Formula, Space group, System, Functional, Remark, Result
LaCuTe, P-6m2, on the lattice of LaPdTe, r2SCAN+rVV10, -, density of electronic states g(E) within roughly 0.2 eV on either side of the Fermi level 0.221 states/eV per atom; average Fermi velocity 3.665 10⁵ m/s
KBr3, No. 166, -, r2SCANh, -, calculated energy gap 3.01 eV
TaHfWMo, No. 216, -, DFT-PBEsol, without LO-TO splitting, top zone-centre optical mode 198 cm⁻¹
Hf2CCd, No. 160, -, DFT (LDA), -, ΔE_f -0.61 eV atom⁻¹